DFT results

F6H6Li2O (#14) was studied in r2SCAN+rVV10, where its V/N equals 7.7 Å³ per atom.

La3MnSb5 (P63/mcm) was studied in r2SCAN+rVV10, where its V/N equals 27.7 Å³ per atom.

Within DFT-r2SCAN, O11V5 (#5) is found to have a V/N of 12.8 Å³ per atom.

inverse spinel Co2MnO4 (#74) was studied in r2SCAN+U, where its V/N equals 10.1 Å³ per atom.